1T-NbS2 (P-3m1) by optPBE-vdW => volume 20.1 Å³/atom
Ca₄Zr₃TaN₈ (No. 166) by HSE06 => density of states within about 0.4 eV of the Fermi level 0.116 states/eV per atom
Mg₂YAu₂ (No. 139), (100) face, t_film = 6.1 Å by r2SCAN => work function 3.62 eV
NiCu3Ag3Zn (Amm2) by mBEEF (remark: doubtful: it includes the strain energy of another functional's geometry) => energy of mixing from NiCu6Zn and NiAg6Zn in the P4/mmm structure 57.06 meV/atom